Simulation summary

Compound & System & Method & Remark & Reaction energy (negative = exothermic) [eV] \\
\hline
dangling bond on an In atom bonded to two As and one O, close to the interface of In-terminated InAs(001) with Al$_2$O$_3$ & 0.7 Å into the InAs from interface 2, the lower cation-terminated (001) face of InAs against Al2O3, total charge 0, reaction: In• + NH3 → In-NH2 + H & RPBE & one path at one site in one model; the released atom ends up bonded, not free; a carrier stays in the bands, so the reacting atoms have another charge; not checked against measurements & 1.31 \\
Ge dangling bond back-bonded to two Ge and one O near the HfO$_2$/Ge(001) interface & 0.4 Å into the Ge from interface 2, the lower (001) face of Ge against HfO2, total charge 0, reaction: Ge• + H2O → Ge-OH + H & RPBE & one path at one site in one model; the start was held apart, and is no minimum; the released atom ends up bonded, not free; may include a change elsewhere in the stack; the path dips below its start; not checked against measurements & 0.54 \\
Si3≡Si• dangling bond near the HfSiO$_4$/Si(001) interface & 0.5 Å into the Si from interface 2, the lower (001) face of Si against HfSiO4, total charge 0, reaction: Si• + H2O → Si-OH + H & HSE06 & one path at one site in one model; the released atom ends up bonded, not free; an end point may not be fully relaxed; the path dips below its start; not checked against measurements & -0.17 \\
regular Si-N bond near the Si$_3$N$_4$/Si(001) interface & 1.8 Å into the amorphous Si3N4 from interface 1, total charge 0, reaction: among the atoms of Si-N + H2O, a step that breaks Si-N and O-H and forms Si-O and N-H & r2SCAN & one path at one site in one model; not checked against measurements & -0.22 \\